First-principles data

CaPt4Si2 in P42/mnm
functional: r2SCAN-L
density of states within about 0.4 eV of the Fermi level: 0.431 states/eV per atom

In3Mg4 in P6_3/m, Pb substituting for Mg (next to 9 In and 3 Mg), substitution level 1/16
functional: GGA-PBEsol
density of states within about 0.4 eV of the Fermi level: 0.440 states/eV per atom

Nb2CrMo3 in R-3m
functional: optB88-vdW
density of states within about 0.4 eV of the Fermi level: 1.140 states/eV per atom

MgNiRh2 in I-4m2
functional: WC
density of states within about 0.4 eV of the Fermi level: 1.095 states/eV per atom

AsLa6Sb2Te3 in P-1, Y substituting for La (next to 2 As, 1 Sb and 3 Te), substitution level 1/18
functional: GGA-PBEsol
density of states within about 0.4 eV of the Fermi level: 0.443 states/eV per atom

CS2Sc4Se in Cmmm
functional: HSE06
density of states within about 0.4 eV of the Fermi level: 0.249 states/eV per atom
shear modulus (Hill average): 81.00 GPa
Young's modulus (Hill average): 195.8 GPa
highest zone-centre vibration of the computed cell: 482.5 cm⁻¹
energy of mixing from Sc4CSe3 and Sc4CS3 in the Cmmm structure: -32.51 meV/atom
Poisson's ratio (Hill average): 0.208

MgSnZr6 in P-6m2, Hf substituting for Zr (site 1 of 2), substitution level 1/18
functional: r²SCAN
density of states within about 0.4 eV of the Fermi level: 0.840 states/eV per atom

beta-AuTi3, Pb substituting for Au, substitution level 1/8
functional: rev-vdW-DF2
density of states within about 0.4 eV of the Fermi level: 1.067 states/eV per atom

Cu9Zn2Ge in P4/mmm, neutral Ge vacancy, 48-atom cell
functional: r²SCAN
density of states within about 0.4 eV of the Fermi level: 0.288 states/eV per atom

Cr2NbW in P4/mmm
functional: SG4
density of states within about 0.4 eV of the Fermi level: 0.647 states/eV per atom

Hf2RhV3 in R-3m, neutral vanadium on the Rh site, periodic cell with 24 atoms
functional: GGA-PBEsol
density of states within about 0.4 eV of the Fermi level: 1.177 states/eV per atom

CuSb2Ti5 in C2/c, Fe substituting for Cu, substitution level 1/4
functional: HSE06
density of states within about 0.4 eV of the Fermi level: 0.691 states/eV per atom